a mean-field microkinetic model on optB88-vdW//rev-vdW-DF2 (worse than guessing on published processes) run on tungsten thermal ALD on the W(110) surface by alternating WOF4 and N2H4 pulses, doses: 10 Pa for 2 s then 100 Pa for 10 s, with 5 s purges (remark: this model missed its lab check; saturation is unsure, as dense layers rebuild the surface; no growth of W, with solid W2N favoured; that may be false, as this functional puts deposition too far uphill) finished: net number of W atoms deposited per unit area per cycle at 100 °C = 0.00 atoms/nm², net number of W atoms deposited per unit area per cycle at 300 °C = 0.00 atoms/nm²
ωB97X-D3(BJ) run on reaction of Nb(NH2)3Cl2 with NH3 to form Nb(NH2)4Cl and HCl in the gas phase finished: first reactant's reacting Nb–Cl bond length = 2.31 Å, Mayer bond order in reactant 1 of the Nb–Cl bond involved in the reaction = 0.98, q(Nb) (Hirshfeld, reactant 1) = 0.84 e, H–N bond length (reacting bond, second reactant) = 1.01 Å, Mayer bond order of the second reactant's reacting hydrogen–nitrogen bond = 1.00
PBE0-D3(BJ)//ωB97X-D3(BJ) run on reactant complex of the gas-phase abstraction WH2Cp2 + CF3 → WHCp2 + CHF3, doublet state (remark: not checked against measurements; strong spin-orbit coupling is left out) finished: enthalpy relative to the separated reactants at 298 K = -26.4 kJ/mol
r2SCAN with semicore states run on amorphous 2:1:1 indium-gallium-zinc oxide, O atom (bonded to 4 In at 2.14 to 2.58 Å), defect-free, melt-quenched sample 8 (remark: such values missed their lab check; a learned potential made the glass) finished: ¹⁷O C_Q = 2.04 MHz
r2SCAN run on added oxygen atom in amorphous Ni55W45, in one cell, at the highest saddle of the easiest endless path, with nearby atoms Ni 1.85, W 2.04, W 2.05, W 2.07, Ni 2.14, W 2.49 Å away, without zero-point energy (remark: not checked against measurements; for H in metallic glasses such barriers are mostly above the measured ones; a learned potential made the glass) finished: Ea per atom for permeation from triplet O2(g) = -0.38 eV
r2SCAN ΔSCF on r2SCAN+rVV10 geometries run on HfO2(001) (monoclinic, hydroxylated, bridging OH at 7.6 nm⁻²), C atom (bonded to H, N and C; one of 2 alike) of intact adsorbed pyridine, at a coverage of 0.95/nm² (remark: not checked against measurements) finished: ΔEB(C 1s) vs. C bonded to H, N and C in gas-phase pyridine = -0.25 eV, initial-state part of the C 1s shift (relative to C bonded to H, N and C in gaseous pyridine) = 1.00 eV, final-state (screening) part of the C 1s shift (relative to C bonded to H, N and C in gaseous pyridine) = -1.25 eV
HSE06 run on C (Fd-3m), B on C's site next to interstitial C, in its lowest form at each charge finished: defect level E(+1/0) − Ev, hydrostatic strain with ΔV/V₀ = -1.5% = 1.243 eV, defect level E(+1/0) − Ev, hydrostatic strain with ΔV/V₀ = +1.5% = 1.203 eV, (+1/0) transition level above the valence band maximum under -2% biaxial (001) in-plane strain, for the lowest-energy orientation = 1.100 eV, (+1/0) transition level above the valence band maximum under +2% biaxial (001) in-plane strain, for the lowest-energy orientation = 0.844 eV, (+1/0) charge transition level above the VBM at -1% strain under uniaxial stress along [110], most favorable defect orientation = 1.210 eV, (+1/0) charge transition level above the VBM at +1% strain under uniaxial stress along [110], most favorable defect orientation = 1.017 eV
LAK ΔSCF on r2SCAN geometries run on amorphous 4:1:1 indium-gallium-zinc oxide, In atom (with a share of the trapped electrons; neighbours O at 2.20, 2.21, 2.23 and 2.34 Å; nearest metal Ga at 2.82 Å; 4.95 Å from the defect) at an O vacancy holding one H (charge -1; as H on metal; the missing O was bonded to 2 In, 1 Ga and 1 Zn; nearest metals Zn at 2.0 Å, In at 2.2 Å, In at 2.3 Å, Ga at 2.5 Å and Ga at 3.3 Å) (remark: not checked against measurements; a learned potential made the glass; it may ionize in a larger cell; metals trap two of the electrons, and in HSE06 such forms are almost never as stable as charge +1; without the cell's charged background, about 0.2 eV higher per unit of positive charge) finished: In 3d XPS binding energy shift vs. the mean over In atoms in the defect-free film = -0.31 eV
B3LYP-D4/C-PCM run on the intermediate in the aqueous oxidation of the Ge-Ge bond of Ge(GeH3)2(OH)-GeH3 (a cluster model of germanium) by H2O2 with NH3, 3 further explicit waters, etchant at 1 mol/L, its parts already together, multistep oxidation; at this point: adduct finished: Ge-Ge bond distance (bond to the leaving group) = 2.447 Å
HSE06 run on O_i near the a-HfO2/a-InGaZn4O7 interface, z = 0.1 Å into a-HfO2 (z = 0 at interface 2), nearest bonded atoms 1 O at q = +2, 2 Hf and 1 In at q = -2 (remark: one site in one model; a metastable level; the glass itself may hold the carrier; the defect moves or rebonds away from this site; not converged with the cell's size; its depth differs with its charge; this method missed its lab check; includes rebonding) finished: vertical CTL (-1 → -2) referenced to the VBM of a-InGaZn4O7 = 2.76 eV, relaxation energy after the vertical transition from charge -1 to -2 = 1.86 eV, mass-weighted structural difference between the equilibrium geometries in charge states -1 and -2 = 22.2 amu^½ Å
rev-vdW-DF2//r2SCAN+rVV10 run on initially bare CoSi2(111), ending in a Si-Co-Si trilayer, after adsorbing 16.4 S per nm², removal of one surface atom as Co(g), 1.10 nm² cell (remark: not checked against measurements; a rebuilt layer, which a real surface needn't reach; an upper bound) finished: removal energy at the easiest site found, with any ligands taken from the surface = 5.73 eV
HSE06//r2SCAN+rVV10 run on originally adsorbate-free amorphous Al2O3 following an uptake of 9.9 HBr per nm², 1.11 nm² supercell (remark: a rebuilt layer, which a real surface needn't reach; one patch of a glass that a learned potential made) finished: surface-modification-induced change in vacuum level relative to the electrostatic potential at the slab center = 1.79 eV
harmonic transition-state theory on rev-vdW-DF2 run on reaction AlI3* → AlI2* + I* on Al/Rh-terminated RhAl(110) precovered with 4.9 I per nm², supercell area of 1.01 nm² (remark: this method missed its lab check on clean surfaces' barriers; an adsorbed state may be short-lived; the barrier may be too high, as the path starts above the reactants' lowest state; no saddle, and the path may rise further; may be too fast, as any rise to the separated fragments isn't counted) finished: base-10 logarithm of the forward reaction rate constant in s⁻¹ at 200 °C = 8.5, base-10 logarithm of the forward reaction rate constant in s⁻¹ at 300 °C = 9.2, base-10 logarithm of the forward reaction rate constant in s⁻¹ at 400 °C = 9.7
HSE06 (partly with r2SCAN force constants) + T-matrix run on zinc-blende Ge0.5Si0.5 (F-43m), point defect Li_i, ordered cell, defect charge +1 (remark: not checked against measurements; the real, disordered material conducts heat much less well) finished: lowest-lying phonon scattering resonance frequency, phase-shift derived, sharp or broad = 4.9 THz
r2SCAN run on BP (F-43m) with 3.12% of the P atoms replaced by Ge (1.3×10²¹ cm⁻³), periodic charge-neutral doping, pristine r2SCAN lattice constants, SOC not included (remark: the same calculation in HSE06 missed its lab check) finished: calculated change in the gap between the host-like VBM and CBM on doping = -0.117 eV
LDA on r2SCAN+rVV10 geometries run on isolated slab with 8 metal-atom layers built from bulk ferroelectric Pca21 ZrO2 in the (011) orientation, polarization along c, fluorine substituted for oxygen 2:1 on both surfaces, 2 O replaced per surface per 38 Å² cell (remark: not checked against measurements; includes the effect of the field from its faces' net charge; the bare film is only metastable; it may have no barrier to the lower form; only metastable) finished: total-energy change per oxygen atom of the bare film replaced by 2 F, with uptake of HF and release of H2O (exothermic if negative) = -2.434 eV